{"compound": "IF5", "space_group": "Cmc21, no. 36", "method": "QSGW", "calculated band gap E_g [eV]": 9.8}
{"compound": "W2Nb", "space_group": "Cmmm, no. 65", "method": "MACE-MPA-0 (machine-learned potential)", "volume per atom [Å³/atom]": 17}
{"compound": "FeNiSi2", "space_group": "P4/mmm, no. 123", "method": "DFT-PBEsol", "magnetic moment per atom [Bohr magnetons per atom]": 0.2}
{"compound": "NbCu3", "space_group": "P4/nmm, no. 129", "method": "DFT (r2SCAN)", "remark": "doubtful", "electronic DOS in a window of about ±0.2 eV centered on the Fermi energy [states/eV per atom]": 0.495}
{"compound": "Cd4SnTe5", "space_group": "Imm2, no. 44", "method": "r²SCAN+D3(BJ)", "E_form [eV atom⁻¹]": -0.4}
{"compound": "MnCdZnO3", "space_group": "P-3m1, no. 164", "method": "DFT (LDA)", "remark": "not the ground state", "magnetic moment per atom [Bohr magnetons per atom]": 0.8}
{"compound": "MnPt2Ga", "space_group": "Fm-3m, no. 225", "method": "PBEsol+DMFT", "calculated band gap E_g [eV]": 0.0}
{"compound": "In2GaPSb2", "space_group": "P3m1, no. 156", "method": "PBE0-1/3+SOC", "volume per atom [Å³/atom]": 29}